Sn2PtSe6 (space group C2/m), two-dimensional crystal, 1L nanosheet by optPBE-vdW (remark: doubtful: it includes the strain energy of another functional's geometry) => formation energy -0.27 eV/atom
RuIr2Co2 (space group R-3m) by GGA-PBEsol => formation energy 0.12 eV/atom
Re2SSeTe2 (space group P-1) by HSE06+D3(BJ) (remark: doubtful: it includes the strain energy of another functional's geometry) => formation energy -0.40 eV/atom
Rb2LiCrI6 (space group P-3m1) by HSE06 hybrid DFT => formation energy -1.28 eV/atom
Co4Zn (space group I4/m) by OFR2 (remark: doubtful: it includes the strain energy of another functional's geometry) => formation energy 0.04 eV/atom
TiNbCN (space group I41md) by r2SCAN meta-GGA => formation energy -1.26 eV/atom
Rb2LiCoCl6 (space group P-3m1) by HSE06 hybrid DFT => formation energy -1.61 eV/atom
Zr2Pt2AlBi (space group I-42d) by r2SCAN meta-GGA => formation energy -1.04 eV/atom
CuP4 (space group P21/c) by WC (remark: doubtful: it includes the strain energy of another functional's geometry) => formation energy -0.03 eV/atom
Hf4PtS10 (space group C2/m), two-dimensional crystal, 1L nanosheet by PET-OMAD-S (machine-learned potential) (remark: doubtful: it includes the strain energy of another functional's geometry) => formation energy -1.33 eV/atom
BaLaAu2Sn2 (space group P-3m1) by HSE06 hybrid DFT (remark: doubtful: it includes the strain energy of another functional's geometry) => formation energy -0.84 eV/atom
YSc2N3 (space group P4/nmm) by r²SCAN+rVV10 (remark: doubtful: it includes the strain energy of another functional's geometry) => formation energy -2.17 eV/atom
BaSr3Pd2Ag6Ga8 (space group Fmm2) by r²SCAN+SOC (remark: doubtful: it includes the strain energy of another functional's geometry) => formation energy -0.40 eV/atom
ScZrFeSi2 (space group C2/m) by r²SCAN+rVV10 => formation energy -0.77 eV/atom
Ca2ScAgTe4 (space group P2/m) by GGA-PBEsol => formation energy -1.13 eV/atom
GeSi2 (space group P21/m) by GGA-PBEsol => formation energy 0.01 eV/atom
Y3AgZn2 (space group P4/mmm) by DFT-LDA (remark: doubtful: it includes the strain energy of another functional's geometry) => formation energy -0.34 eV/atom
Zr2PS2 (space group R-3m), two-dimensional crystal, 1L nanosheet by rVV10 => formation energy -1.47 eV/atom
In5GaP2Sb4 (space group Cm) by r2SCAN meta-GGA => formation energy -0.24 eV/atom
NaFeP (space group P4/nmm) by optPBE-vdW (remark: doubtful: it includes the strain energy of another functional's geometry) => formation energy -0.49 eV/atom
ZrPtSSe3 (space group Pm) by DFT-LDA (remark: doubtful: it includes the strain energy of another functional's geometry) => formation energy -0.87 eV/atom
Sc6AsS5 (space group C2/m) by rev-vdW-DF2 (remark: doubtful: it includes the strain energy of another functional's geometry) => formation energy -2.01 eV/atom
CdZn4SeTe4 (space group R3m) by PET-OMat-S+D3(BJ) (machine-learned potential) => formation energy -0.40 eV/atom
W2S3Te (space group C2/m), sheet, 1 layer by r²SCAN-L (remark: doubtful: it includes the strain energy of another functional's geometry) => formation energy -0.66 eV/atom
HgTe (space group P42/mnm) by r2SCAN meta-GGA => formation energy -0.18 eV/atom [experiment: HgTe (F-43m): formation enthalpy -7.6 kcal/mol (298 K)]
zircon-type LuVO4 (space group I41/amd) by DFT-LDA => formation energy -3.31 eV/atom
CdHgZnTe3 (space group P3m1) by r²SCAN+D3(BJ) (remark: doubtful: it includes the strain energy of another functional's geometry) => formation energy -0.38 eV/atom
Sr4PbS5 (space group I4/mmm) by GGA-PBEsol => formation energy -1.89 eV/atom
half-Heusler TiIrAs (space group F-43m) by r²SCAN+SOC => formation energy -0.96 eV/atom
Al2SiTe (space group I-42d) by PET-OMAD-S (machine-learned potential) => formation energy -0.10 eV/atom
GaAl7P7As (space group Cm) by rev-vdW-DF2 => formation energy -0.61 eV/atom
Sr2AsBr (space group I41/amd) by SOGGA => formation energy -1.59 eV/atom